crystal, symmetry, functional, result, measured
Al₃Li₃Se₄S₂, Pna2₁, r2SCANh, calculated least direct gap 4.72 eV; energy above competing phases 4 meV/atom, -
TcEuH₈, I4mm, DFT-HSE06, calculated least direct gap 1.04 eV; density 4.47 g/cm³, -
barium chloroiodide, Pnma, DFT-PBE, calculated least direct gap 3.72 eV, -
AlLaKF₇, C2/m, r2SCANh, calculated least direct gap 8.84 eV; density 4.06 g/cm³; energy above competing phases 23 meV/atom, -
Ba2Ge, Fm-3m, DFT-HSE06, calculated least direct gap 0.33 eV, -
MgB2C2, Pbcn, DFT-PBE, calculated least direct gap 0.97 eV, -
CaCs₂Br₄, P4/mmm, r2SCAN+rVV10, calculated least direct gap 4.73 eV, -
NiCs₂Cl₆, Fm3̄m, r2SCAN+rVV10, calculated least direct gap 0.90 eV, -
Fe₄Ba₄O₉, Cmm2, r2SCAN+U, calculated least direct gap 2.09 eV, -
RbSbAsF7, P1, DFT-HSE06, calculated least direct gap 5.84 eV, -
thallium arsenic selenide, R3m, DFT-HSE06, calculated least direct gap 1.02 eV, band gap 1.3 eV
BeCs₂O₂, P2₁/c, DFT-HSE06, calculated least direct gap 3.87 eV; density 4.37 g/cm³; energy above competing phases -34 meV/atom, -